Simulation summary

HSE06 on r²SCAN geometries run on low-density non-crystalline InGaZnO4 (mass density 4.75 g/cm³), Zn atom (bonded to 4 O; 3.80 Å from the defect) at interstitial H (charge -1; as H on metal; nearest metals In at 1.7 Å, Zn at 3.2 Å, Ga at 3.4 Å, Ga at 3.7 Å and Zn at 3.8 Å) (remark: such values missed their lab check; a learned potential made the glass; usually not the lowest form at this charge; the sign means little, as η is near 1) finished: zinc-67 quadrupolar coupling C_Q = -18.7 MHz